First-principles data

Ge(100)-(2×1), with one Br on each dimer atom, etch step H(g) → H (on the site's neighbour Ge), with the surface's Ge-Ge parted (the first reaction of H• near the Ge-Ge back bond of (*Ge)2(*GeBr)GeBr), 1.28 nm² cell / HSE06-D3(BJ)//r2SCAN+rVV10 (remark: not checked against measurements) / ΔE_ads prior to reaction (< 0 when bound): -0.04 eV / E(product) − E(separated reactants): -0.97 eV
(101)-oriented alpha-cristobalite SiO2 with a silanol number of 4.9 OH/nm2 (all single silanols), reaction In-O-H* + AlMe3 → In-O-AlMe2* + CH4 (next cycle's ligand exchange; following O-H* + InMe3 → O-InMe2* + CH4 and then O-InMe2* + H2O → O-InMe(OH)* + CH4 and then O-InMe(OH)* + H2O → O-In(OH)2* + CH4; the grafted In is bonded to one O and one OH of the surface), simulation box cross-sectional area: 1.63 nm2 / RPBE//r2SCAN+rVV10 (remark: not checked against measurements; the starting surface has a lower form) / ΔE_ads of the pre-reaction complex (negative when bound): -1.04 eV / E(separated products) − E(separated reactants): -1.62 eV / ΔE_rxn from separated reactants to products still adsorbed on the surface: -1.54 eV / energy cost of releasing the product molecule from the surface into the gas phase: -0.09 eV
otherwise H-passivated Si(001)-2×1 surface, reaction Si3H8(g) → Si3H7* + H* (dissociative adsorption) at neighbouring atoms of two dimers in one row (bare Si and bare Si), slab model with a 2.36 nm² lateral cell / HSE06-D3(BJ)//r2SCAN+rVV10 (remark: not checked against measurements) / adsorption energy of the reactant before it reacts (negative values mean binding): -0.89 eV / energy of the product relative to the separated reactants: -2.90 eV
non-crystalline HfO2 with 6.7 F atoms per square nanometre, ligand transfer F* + GeCl4 → Cl* + GeFCl3, which hands Cl to a top Hf atom (originally bonded to 5 F and 1 O), periodic surface cell, 1.19 nm² in area / r2SCAN+rVV10 (remark: not checked against measurements; one patch of a glass that a learned potential made; the surface is metastable, as it has a lower form) / ΔE_ads before reaction (negative if bound): -0.76 eV / E_rxn, isolated reactants to isolated products: 0.32 eV / reaction energy to the adsorbed products, referenced to the separated reactants, excluding desorption: -0.27 eV / reaction energy of the product desorption step: 0.59 eV
Si0.5Ge0.5(100)-(2×1), with one H on each dimer atom, etch step (*Ge)2(*SiH)Ge• + Cl2(g) → (*Ge)2(*SiH)GeCl + Cl(g) (the dangling bond taking Cl from Cl2), 1.22 nm² cell / rev-vdW-DF2//r2SCAN+rVV10 (remark: not checked against measurements; one random arrangement of the alloy; without the halogen atom's spin-orbit coupling) / ΔE_ads prior to reaction (< 0 when bound): -0.33 eV
amorphous Si3N4 with 4.3 NH2 and 4.3 NH per nm², etch step (*N)Si(OH)3 + H2O(g) → *NH + Si(OH)4(g) (H2O breaking the last Si-N back bond; once the site has reacted with 2 H2O), at the Si that starts bonded to O at 1.63, O at 1.64, O at 1.64 and N at 1.71 Å, whose 1.71 Å bond breaks, 1.16 nm² cell / RPBE//r2SCAN+rVV10 (remark: not checked against measurements; one patch of a glass that a learned potential made; one site of one small amorphous model; the surface is metastable, as it has a lower form) / ΔE_ads prior to reaction (< 0 when bound): -0.14 eV